Calculated properties

A sheet of PdSeS (space group P3m1) (1 layer) was studied in r²SCAN-L (remark: doubtful), where its ionization potential equals 5.57 eV. ordered Mg₀.₅Zn₀.₅O (0 1 0) (space group Pmc2₁) (11.2 Å thick) was studied in HSE06@PBE, where its electron affinity equals 3.07 eV. Within PBEsol+DMFT, infinite-layer NiLaO₂ is found to have a largest lasting moment of a d shell in the paramagnet of 0.819 μB and a largest instantaneous moment of a d shell of 1.082 μB. Within PET-MAD-S 1.6 (machine-learned potential), TaTiSi (space group P4/nmm) is found to have a shear modulus (Hill average) of 70.02 GPa, a Young's modulus (Hill average) of 182.2 GPa, an elastic constant C11 of 202.4 GPa, an elastic constant C12 of 156.7 GPa, an elastic constant C13 of 85.53 GPa and an elastic constant C33 of 317.2 GPa. Within SCAN+rVV10, Y4RhAl (space group F-43m) (remark: doubtful: it includes the strain energy of another functional's geometry) is found to have a formation energy of -0.59 eV/atom. Within DFT-LDA, Bi incorporated on the Sn sublattice (Bi_Sn) in SnSr₂I₆ (space group R3̄m) (1 in every 4 substituted) (remark: doubtful: the moment doesn't fit the electron count, so bands are partly filled on this k-mesh) is found to have a net spin moment of the cell of 0.555 μB and a largest spin moment on one atom of 0.251 μB. Au incorporated on the Mo sublattice (Au_Mo) in MoSrO₄ (space group C2/c) (1 in every 4 substituted) was studied in HSE06 hybrid DFT (remark: doubtful: two programs disagree under PBEsol), where its calculated widest gap near the Fermi level equals 1.490 eV. Within PBEsol+DMFT, Mn substituting for Ti in Sn2TiO4 (space group P42/mbc) (1 in 4) is found to have a largest lasting moment of a d shell in the paramagnet of 2.945 μB and a largest instantaneous moment of a d shell of 3.125 μB. A neutral missing In atom (v_In) (site 4 of 8) in In₈Te₂Se₃S₃ (space group Pm) (supercell size: 32 atoms) was studied in r²SCAN+D4, where its calculated widest gap near the Fermi level equals 0.990 eV and its calculated gap between filled and empty levels equals 0.000 eV. Zn₂CdS₃ (101̄0) (space group P31m) (5.8 Å thick) was studied in r2SCAN meta-GGA, where its surface energy equals 0.49 J/m2. Neutral Y on the Zn site (Y_Zn) in ZnFeY₂C (space group P4/mmm) (supercell size: 30 atoms) was studied in PBEsol+DMFT, where its largest lasting moment of a d shell in the paramagnet equals 0.415 μB and its largest instantaneous moment of a d shell equals 1.869 μB. Hf incorporated on the Y sublattice (Hf_Y) in CuY₃Mg₃Si₂ (space group P6̄2m) (1 in every 9 substituted) was studied in DFT-LDA, where its density of states within about 0.4 eV of the Fermi level equals 0.440 states/eV per atom. Within DFT (PBEsol), HgAlBSnO₆ (space group R3) is found to have a shear modulus (Hill average) of 20.37 GPa, a Young's modulus (Hill average) of 56.06 GPa, a highest zone-centre vibration of the computed cell of 1103 cm⁻¹, a Poisson's ratio (Hill average) of 0.376, a longitudinal speed of sound in a polycrystal of 4.016 km/s and a transverse speed of sound in a polycrystal of 1.792 km/s. RhCrTi₂ (1 1 0) (space group P4/mmm) (10.6 Å thick) was studied in r²SCAN+rVV10, where its work function equals 4.44 eV. Bi₅Se₈ (0 0 1) (space group F4̄3m) (6.0 Å thick) was studied in HISS (remark: doubtful: it includes the strain energy of another functional's geometry), where its surface energy equals 0.13 J/m2. Ni₅Pt₄Mn₄ (space group I4/m) was studied in DFT (PBEsol) (remark: not the ground state), where its formation energy equals -0.14 eV/atom.